Computed values

At the r2SCAN on r2SCAN+rVV10 geometries level, a surface Mo atom (bonded to 2 O and 10 Mo, and to Cl of the adsorbate; 1.1 Å below the adsorbate-free surface's top heavy atom; one of 2 alike) beside intact adsorbed WCl5 on Mo(110), with half a layer of O in threefold hollows (2×1) (coverage 0.89 per nm²) (remark: partly dissociated, with a bond stretched by over 18%; at best metastable, as a reacted form is lower) shows a Bader effective charge of molybdenum in the ground state of 0.69 e and a peak-to-peak variation of the initial-state molybdenum 3d5/2 shift among like atoms of 0.06 eV. According to r2SCAN on r2SCAN+rVV10 geometries, a Mo atom (in F4HMoO; bonded to 4 F and O, and to 2 O of the surface) of the adsorbed product of the step O-MoF5* + H2O → O-MoF4(OH)* + HF (earlier: MoF6 binds at O-H and loses F as HF) on OH-terminated amorphous InGaZnO4 (6.9 OH nm⁻²) (coverage 0.86 per nm²) (remark: one small patch, and a learned potential made the glass; the surface is metastable, as it has a lower form; the product may have lower forms) has a Bader effective charge of molybdenum in the ground state of 3.02 e.